DFT results

Formula	Symmetry	Functional	Result
NaNp2F9	Pnma	r2SCAN+U	on-site magnetic moment m_Np 2.63 Bohr magnetons
Nd$_3$Co$_3$Ga	Cmcm	r2SCAN	gallium electric field gradient (V$_{zz}$) -5.59 ×10²¹ V/m²; η$_Q$(Ga) 0.96; absolute value of the nuclear quadrupole coupling constant of gallium 23.1 MHz; Ga NQR frequency ν$_{NQR}$ (highest line) 13.2 MHz
WFe$_2$P$_{12}$	Pbcn	r2SCAN	bulk elastic modulus 160 GPa
Ca$_2$Pt$_4$Ga$_3$Al	P-4m2	r2SCAN	first-neighbor distance r(Pt–Ga) 2.50 Å; first-neighbor distance r(Pt–Al) 2.53 Å; first-neighbor distance r(Ca–Ga) 3.17 Å